DFT results

| Compound | Space group | System | Method | Remark | ²⁹Si Fermi contact term [MHz] | Axial spin-dipolar term b of the ²⁹Si A-tensor (A∥ = a_iso + 2b) [MHz] |
|---|---|---|---|---|---|---|
| 4H-silicon carbide | - | magnesium–arsenic defect pair (Mg_Si–As_Si), 4H polytype, charge +1, spin 1, on the hexagonal site of Si and the quasi-cubic site of Si, about Cs symmetry, nucleus: Si with 4 C at 1.85 to 1.88 Å, 1.85 Å from the atom with the most spin, mean of 2 alike | HSE | the isotropic part lacks core polarization | 14.4 | -0.40 |
| β-silicon nitride | P6_3/m, no. 176 | iridium interstitial defect (Ir_i), charge 0, spin 1/2, about C1 symmetry, nucleus: Si with 4 N at 1.72 to 1.77 Å, 2.69 Å from the atom with the most spin | HSE | the isotropic part lacks core polarization | 2.19 | -0.32 |
| diamond cubic Si | Fd-3m | Se on Si's site next to Se on Si's site, charge +1, spin 1/2, about D3d symmetry, nucleus: Si with 4 Si at 2.35 to 2.36 Å, 5.86 Å from the atom with the most spin, mean of 12 alike | HSE | probably depends on the cell's size; sensitive to the k-mesh; the isotropic part lacks core polarization | -10.3 | -0.36 |
| alpha-quartz silica | - | vacancy–sulfur defect pair (V_Si–S_O), charge +1, spin 1/2, about C1 symmetry, nucleus: Si with 4 O at 1.59 to 1.64 Å, 2.99 Å from the atom with the most spin | r2SCAN on HSE06 geometries | this charge is never the stable one; the isotropic part lacks core polarization | 15.3 | -1.57 |
| zinc-blende Si0.5Ge0.5 | - | nickel substitutional on silicon (Ni_Si), an ordered alloy, charge +1, spin 1/2, about C3v symmetry, nucleus: Si with 4 Ge at 2.40 to 2.41 Å, 3.91 Å from the atom with the most spin, mean of 3 alike | PBEsol on HSE06 geometries | sensitive to the k-mesh; rough, as it's sensitive to the k-mesh; the isotropic part lacks core polarization | -7.01 | -1.93 |
| disilicon dinitride oxide | Cmc2_1, no. 36 | nickel substitutional on silicon (Ni_Si), charge -1, spin 3/2, about C1 symmetry, nucleus: Si with 1 O at 1.63 Å and 3 N at 1.69 to 1.73 Å, 3.05 Å from the atom with the most spin | r2SCAN on HSE06 geometries | the isotropic part lacks core polarization | -0.27 | -0.39 |
| sapphire (alumina) | - | zirconium–silicon defect pair (Zr_Al–Si_Al), charge -1, spin 1/2, about C1 symmetry, nucleus: Si with 3 O at 1.74 to 1.76 Å, part of the defect, 2.5 Å from the atom with the most spin | r2SCAN on HSE06 geometries | this charge is never the stable one; the isotropic part lacks core polarization | 86.8 | -1.77 |